Computed values

Within DFT-PBE, the (100) surface of WGeSi (Cmmm) (7.0 Å film) is found to have an electronic density of states near the Fermi level (within about 0.2 eV) of 0.654 states/eV per atom. Within DFT (LDA), Hf2VS3Te3 (Cm) (remark: doubtful) is found to have an electronic density of states near the Fermi level (within about 0.2 eV) of 0.690 states/eV per atom. Within WC, an atomically thin sheet of SnSTe (#156) (number of layers: 2) is found to have an electronic density of states near the Fermi level (within about 0.2 eV) of 0.347 states/eV per atom. An atomically thin sheet of niobium tungsten selenide NbWSe<sub>4</sub> (#59) (number of layers: 2) was studied in PBE+D3(BJ), where its electronic density of states near the Fermi level (within about 0.2 eV) equals 0.549 states/eV per atom. the C49 TiSi<sub>2</sub> (001) surface (#63) (7.2 Å slab) was studied in DFT (LDA), where its electronic density of states near the Fermi level (within about 0.2 eV) equals 0.461 states/eV per atom. Within revPBE, the (100) surface of IrCo2 (Immm) (6.4 Å film) (remark: doubtful) is found to have an electronic density of states near the Fermi level (within about 0.2 eV) of 2.128 states/eV per atom. InSn (P63/mmc) was studied in DFT-r2SCAN (remark: doubtful), where its electronic density of states near the Fermi level (within about 0.2 eV) equals 0.542 states/eV per atom and its mean Fermi speed equals 11.04 10⁵ m/s. Within PBE+D3(BJ), an atomically thin sheet of 1T-NbS<sub>2</sub> (number of layers: 5) is found to have an electronic density of states near the Fermi level (within about 0.2 eV) of 0.562 states/eV per atom. The (100) face of barium silver nickel phosphide BaAgNiP<sub>2</sub> (#119) (8.2 Å slab) was studied in DFT-PBEsol, where its electronic density of states near the Fermi level (within about 0.2 eV) equals 0.615 states/eV per atom. Within LDA (VWN), the (001) face of Ti-Sn compound Ti<sub>3</sub>Sn (#63) (9.5 Å slab) is found to have an electronic density of states near the Fermi level (within about 0.2 eV) of 1.447 states/eV per atom. Within DFT-PBEsol, the face-centered cubic Mg (311) surface (8.1 Å slab) is found to have an electronic density of states near the Fermi level (within about 0.2 eV) of 0.484 states/eV per atom. Within DFT (LDA), an atomically thin sheet of Ge<sub>2</sub>Al<sub>2</sub>Se<sub>5</sub> (#164) (number of layers: 2) is found to have an electronic density of states near the Fermi level (within about 0.2 eV) of 0.032 states/eV per atom. Within DFT-PBEsol, the (0001) face of manganese germanide Mn<sub>3</sub>Ge (#194) (8.2 Å slab) (remark: doubtful) is found to have an electronic density of states near the Fermi level (within about 0.2 eV) of 1.381 states/eV per atom. The (001) face of Li-Ag compound LiAg<sub>2</sub> (#10) (6.7 Å slab) was studied in DFT-PBE (remark: doubtful), where its electronic density of states near the Fermi level (within about 0.2 eV) equals 0.330 states/eV per atom. The (111) face of La-Mn-Ga compound La<sub>2</sub>MnGa<sub>6</sub> (#225) (5.1 Å slab) was studied in DFT (LDA), where its electronic density of states near the Fermi level (within about 0.2 eV) equals 0.723 states/eV per atom, its spin polarization P close to the Fermi level equals -9.62 % and its maximum local spin moment equals 2.107 Bohr magnetons. Within DFT-PBEsol, the (110) surface of rock-salt TiN (Fm-3m) (10.3 Å film) is found to have an electronic density of states near the Fermi level (within about 0.2 eV) of 0.438 states/eV per atom. Within BLYP, the D03 Fe<sub>3</sub>Si (110) surface (3.9 Å slab) is found to have an electronic density of states near the Fermi level (within about 0.2 eV) of 1.080 states/eV per atom, a spin polarization P close to the Fermi level of -48.60 % and a maximum local spin moment of 2.653 Bohr magnetons. The (001) face of Ni-Ga compound Ni<sub>3</sub>Ga<sub>4</sub> (#12) (9.1 Å slab) was studied in DFT-PBE, where its electronic density of states near the Fermi level (within about 0.2 eV) equals 0.531 states/eV per atom. The (001) surface of Ta2Mo (Fmmm) (20.4 Å film) was studied in PW91, where its electronic density of states near the Fermi level (within about 0.2 eV) equals 0.970 states/eV per atom. Within DFT-PBEsol, the (010) surface of NbMo5 (Cmmm) (4.5 Å film) is found to have an electronic density of states near the Fermi level (within about 0.2 eV) of 1.040 states/eV per atom. Within DFT-PBEsol, a (11-20) slab of Co-Ag compound CoAg (thickness ~8 Å, Pd replacing the outermost Ag atoms) is found to have an electronic density of states near the Fermi level (within about 0.2 eV) of 1.121 states/eV per atom, a spin polarization P close to the Fermi level of -77.46 % and a maximum local spin moment of 1.924 Bohr magnetons. Within vdW-DF, the D022 VAl<sub>3</sub> (100) surface (5.7 Å slab) is found to have an electronic density of states near the Fermi level (within about 0.2 eV) of 0.701 states/eV per atom, a spin polarization P close to the Fermi level of -17.45 % and a maximum local spin moment of 1.069 Bohr magnetons. The (001) face of Mo-Pt compound MoPt<sub>2</sub> (#71) (8.3 Å slab) was studied in optB88-vdW, where its electronic density of states near the Fermi level (within about 0.2 eV) equals 0.913 states/eV per atom. The (0001) face of Co-Cu compound CoCu<sub>2</sub> (#164) (19.0 Å slab) was studied in WC, where its electronic density of states near the Fermi level (within about 0.2 eV) equals 0.862 states/eV per atom, its spin polarization P close to the Fermi level equals -59.01 % and its maximum local spin moment equals 1.627 Bohr magnetons.